We ran PBEsol+SOC on YCo2Zn (space group R3m) and found that its magnetic moment is 0.52 μB/atom.

We ran HSE06 on a (110)-oriented F8Fe2Mn surface (space group I-42m, tetragonal) (10.0-Å-thick slab) (remark: not the ground state) and found that its magnetic moment is 1.36 μB/atom.

When a (101) film of Sr3Co2O4Cl2 (about 8 Å thick, with Ni for the outermost Co) is calculated with HSE06 (remark: doubtful: the run may have ended in a false, metastable or unconverged electronic or spin state), the magnetic moment is 0.39 μB/atom.

We ran PBEsol on a (001)-oriented GeTiV surface (space group P4/nmm, tetragonal) (21.0-Å-thick slab) and found that its magnetic moment is 0.10 μB/atom.

When a (100)-oriented Co4Ni surface (space group C2/m, monoclinic) (3.5-Å-thick slab) is calculated with vdW-DF2, the magnetic moment is 1.53 μB/atom.

We ran r²SCAN on Co3IrMn4Rh4Si4 (space group P-43m, cubic) and found that its magnetic moment is 1.25 μB/atom.

We ran r²SCAN on a (110)-oriented Co2CuTi3 surface (space group P4/mmm, tetragonal) (4.2-Å-thick slab) and found that its magnetic moment is 0.08 μB/atom.

When MoNb2S8Zr (space group Pmm2, orthorhombic) is calculated with vdW-DF-C09 (remark: doubtful: a missing or small moment may come from starting with too little spin, or none), the magnetic moment is 0.00 μB/atom.